Calculated properties

## Mo4ZnC2P (P-6m2)
GGA-PBEsol results
calculated E_g: 0.00 eV

## rock-salt CdS (No. 225)
sX-LDA results
calculated E_g: 0.97 eV
expt.: CdS (P63mc): band gap 2.4 eV (295 K)

## orthorhombic Ta₂TiAl₉ (No. 69)
r2SCAN meta-GGA results
calculated E_g: 0.00 eV

## FePt2 (C2/m)
r2SCAN meta-GGA results
calculated E_g: 0.00 eV